r2SCAN+rVV10 run on NiAl(110) on top of MnP-structured PtSi(210) finished: interface spacing = 1.79 Å
r2SCAN run on C substituting for As at the TiN(001)/In0.5Ga0.5As(001) interface, sheet concentration of 1.44×10¹⁴ atoms/cm² (remark: the Fermi level reaches a band edge; an idealized interface; this method failed its lab check on Si and Ge) finished: change in the conduction-band Schottky barrier with dopant segregation (doped − undoped) = 0.64 eV